C4 Ni13 Tb4 (space group #65)
functional: DFT (r2SCAN)
absorption cross section per particle volume (C_abs/V) for a small sphere immersed in water, 400 to 700 nm: 17 μm²/μm³
absorption cross section per particle volume (C_abs/V) for a small sphere immersed in water, 700 to 1350 nm: 5.7 μm²/μm³

Hf1 Mn1 Ta1 (space group #74)
functional: DFT (r2SCAN)
absorption cross section per particle volume (C_abs/V) for a small sphere immersed in water, 400 to 700 nm: 11 μm²/μm³
absorption cross section per particle volume (C_abs/V) for a small sphere immersed in water, 700 to 1350 nm: 3.9 μm²/μm³

Al3 Pt2 Sr1 (space group #12)
functional: DFT (r2SCAN)
absorption cross section per particle volume (C_abs/V) for a small sphere immersed in water, 400 to 700 nm: 30 μm²/μm³
absorption cross section per particle volume (C_abs/V) for a small sphere immersed in water, 700 to 1350 nm: 4.2 μm²/μm³

C5 Nb5 Sc1 (space group #12)
functional: DFT (r2SCAN)
absorption cross section per particle volume (C_abs/V) for a small sphere immersed in water, 400 to 700 nm: 12 μm²/μm³
absorption cross section per particle volume (C_abs/V) for a small sphere immersed in water, 700 to 1350 nm: 5.3 μm²/μm³

Au4 Ba3 Sr2 Zn2 (space group #164)
functional: r2SCAN+rVV10
absorption cross section per particle volume (C_abs/V) for a small sphere immersed in water, 400 to 700 nm: 47 μm²/μm³
absorption cross section per particle volume (C_abs/V) for a small sphere immersed in water, 700 to 1350 nm: 5.4 μm²/μm³

tI32-BaGe3
functional: DFT (r2SCAN)
absorption cross section per particle volume (C_abs/V) for a small sphere immersed in water, 400 to 700 nm: 14 μm²/μm³
absorption cross section per particle volume (C_abs/V) for a small sphere immersed in water, 700 to 1350 nm: 3.6 μm²/μm³

NbPt8Ga2 (space group C2/m)
functional: DFT (r2SCAN)
absorption cross section per particle volume (C_abs/V) for a small sphere immersed in water, 400 to 700 nm: 9.9 μm²/μm³
absorption cross section per particle volume (C_abs/V) for a small sphere immersed in water, 700 to 1350 nm: 3.8 μm²/μm³

S8 Sc1 Zr4 (space group #166)
functional: DFT (r2SCAN)
absorption cross section per particle volume (C_abs/V) for a small sphere immersed in water, 400 to 700 nm: 12 μm²/μm³
absorption cross section per particle volume (C_abs/V) for a small sphere immersed in water, 700 to 1350 nm: 16 μm²/μm³

Ag3Zn12Ga (space group P4/mmm)
functional: DFT (r2SCAN)
absorption cross section per particle volume (C_abs/V) for a small sphere immersed in water, 400 to 700 nm: 7.4 μm²/μm³
absorption cross section per particle volume (C_abs/V) for a small sphere immersed in water, 700 to 1350 nm: 0.93 μm²/μm³

Nb5 Ru2 V1 (space group #139)
functional: DFT (r2SCAN)
absorption cross section per particle volume (C_abs/V) for a small sphere immersed in water, 400 to 700 nm: 9.7 μm²/μm³
absorption cross section per particle volume (C_abs/V) for a small sphere immersed in water, 700 to 1350 nm: 3.0 μm²/μm³

Au2 Ba2 Pd1 Sr2 (space group #12)
functional: DFT (r2SCAN)
absorption cross section per particle volume (C_abs/V) for a small sphere immersed in water, 400 to 700 nm: 36 μm²/μm³
absorption cross section per particle volume (C_abs/V) for a small sphere immersed in water, 700 to 1350 nm: 9.8 μm²/μm³

Sr2CuAu6Al (space group C2/m)
functional: DFT (r2SCAN)
absorption cross section per particle volume (C_abs/V) for a small sphere immersed in water, 400 to 700 nm: 26 μm²/μm³
absorption cross section per particle volume (C_abs/V) for a small sphere immersed in water, 700 to 1350 nm: 5.5 μm²/μm³

Rh6 V1 Zn5 (space group #65)
functional: DFT (r2SCAN)
absorption cross section per particle volume (C_abs/V) for a small sphere immersed in water, 400 to 700 nm: 12 μm²/μm³
absorption cross section per particle volume (C_abs/V) for a small sphere immersed in water, 700 to 1350 nm: 4.1 μm²/μm³

Pt5Cu (space group Cmmm)
functional: DFT (r2SCAN)
absorption cross section per particle volume (C_abs/V) for a small sphere immersed in water, 400 to 700 nm: 12 μm²/μm³
absorption cross section per particle volume (C_abs/V) for a small sphere immersed in water, 700 to 1350 nm: 2.0 μm²/μm³

Al1 Au4 Ca1 (space group #63)
functional: DFT (r2SCAN)
absorption cross section per particle volume (C_abs/V) for a small sphere immersed in water, 400 to 700 nm: 23 μm²/μm³
absorption cross section per particle volume (C_abs/V) for a small sphere immersed in water, 700 to 1350 nm: 2.5 μm²/μm³

Pd2 Sb1 Sc1 (space group #225)
functional: DFT (r2SCAN)
absorption cross section per particle volume (C_abs/V) for a small sphere immersed in water, 400 to 700 nm: 18 μm²/μm³
absorption cross section per particle volume (C_abs/V) for a small sphere immersed in water, 700 to 1350 nm: 3.7 μm²/μm³